Calculated properties

Q: What does r²SCAN give for AlGaFeO₄ (space group Imma, #74)?
A: The maximum local spin moment is 3.600 Bohr magnetons.

Task: estimate the rVV10 result for Zr₂PbBaO₆ (space group Pmm2, #25) (-1.5% uniaxial strain parallel to [001]) (remark: doubtful).
Answer: directional harmonic mean hole mass ⟨1/m_h*⟩⁻¹ 1.624 m₀

Task: estimate the SevenNet-0 (machine-learned potential) result for θ-TaN (+3% (0001) biaxial strain, out-of-plane dimension fixed).
Answer: min. optical phonon freq. at Γ (imag. as negative) 394.5 cm^-1

Q: What does GW (G₀W₀@PBE) give for thortveitite-type Y₂Si₂O₇ (+1.6% uniaxial strain parallel to [001])?
A: The calculated electronic band gap is 6.91 eV.